Simulation summary

optB86b-vdW gives W substituting for Mo (next to 4 Mo and 8 Ru) in Mo3Ru5 in Pmm2 (under +3% of biaxial strain in the (001) plane ({10-10} on the underlying hexagonal axes), 1 in 12) a density of states within about 0.4 eV of the Fermi energy of 1.013 states/eV per atom.